DFT results

* Zr-doped Σ13 (510)[001] symmetric tilt grain boundary in bcc Mo, most stable site, one solute atom per 0.76 nm²: DFT-r2SCAN shortest Zr-Mo distance from the solute 3.00 Å, Bader charge of the Zr solute 1.37 e, Voronoi volume of the Zr solute 20.2 Å³